{"compound": "Ti2VN3", "space_group": "P63/mmc", "method": "r2SCAN meta-GGA", "formation energy [eV/atom]": -1.67}
{"compound": "Sr4Bi3", "space_group": "I-43d", "method": "r2SCAN+rVV10", "formation energy [eV/atom]": -1.10}
{"compound": "CaYPt2Sb2", "space_group": "P-4m2", "method": "r2SCAN meta-GGA", "formation energy [eV/atom]": -1.16}
{"compound": "H6SiC2P2O6", "space_group": "P63", "method": "r2SCAN+rVV10", "formation energy [eV/atom]": -1.43}
{"compound": "Ni3Au6In17Ga", "space_group": "P31m", "method": "r2SCAN meta-GGA", "formation energy [eV/atom]": -0.27}
{"compound": "Fe2Co2BeAs2", "space_group": "I4/m", "method": "r2SCAN meta-GGA", "formation energy [eV/atom]": -0.05}
{"compound": "KZr3C2S2", "space_group": "R-3m", "method": "r2SCAN meta-GGA", "formation energy [eV/atom]": -1.40}
{"compound": "Y2NH3", "space_group": "I-42d", "method": "r2SCAN meta-GGA", "formation energy [eV/atom]": -1.07}
{"compound": "Ra2Hf2Si3O12", "space_group": "P213", "system": "without spin polarization", "method": "r2SCAN meta-GGA", "formation energy [eV/atom]": -3.38}
{"compound": "GeSi7", "space_group": "P63mc", "method": "r2SCAN+rVV10", "formation energy [eV/atom]": 0.02}
{"compound": "InSnTe2", "space_group": "R-3m", "method": "r2SCAN+rVV10", "formation energy [eV/atom]": -0.32}
{"compound": "Mg2ZnN2", "space_group": "Ibam", "method": "r2SCAN meta-GGA", "formation energy [eV/atom]": -0.58}
{"compound": "HgCdAs4O12", "space_group": "C2/m", "method": "r2SCAN+rVV10", "formation energy [eV/atom]": -1.33}
{"compound": "Ti5MnC6", "space_group": "C2/m", "method": "r2SCAN meta-GGA", "formation energy [eV/atom]": -0.77}
{"compound": "LiB6C", "space_group": "Amm2", "method": "r2SCAN+rVV10", "formation energy [eV/atom]": -0.27}
{"compound": "V4O9", "space_group": "C2/m", "method": "r2SCAN+U", "formation energy [eV/atom]": -2.37}
{"compound": "alpha-NdIr2Si2", "method": "r2SCAN meta-GGA", "formation energy [eV/atom]": -1.14}
{"compound": "ZrCl4", "space_group": "P21212", "expt.": "ZrCl4 (P2/c): formation enthalpy -981 kJ/mol, or -2.03 eV/atom (298 K)", "method": "r2SCAN+rVV10", "formation energy [eV/atom]": -2.12}
{"compound": "SrPa2O6", "space_group": "P-31m", "method": "r2SCAN meta-GGA", "formation energy [eV/atom]": -3.69}
{"compound": "Sc5Mg12Al", "space_group": "P31m", "method": "r2SCAN meta-GGA", "formation energy [eV/atom]": -0.04}
{"compound": "Zr5Mo2Ge2C6", "space_group": "P63/mmc", "method": "r2SCAN meta-GGA", "formation energy [eV/atom]": -0.67}
{"compound": "LuAl4", "space_group": "Imma", "method": "r2SCAN meta-GGA", "formation energy [eV/atom]": -0.33}
{"compound": "LaBiO2Te", "space_group": "Cmcm", "method": "r2SCAN+rVV10", "formation energy [eV/atom]": -2.18}
{"compound": "LaGdO3", "space_group": "Pnma", "method": "r2SCAN meta-GGA", "formation energy [eV/atom]": -3.68}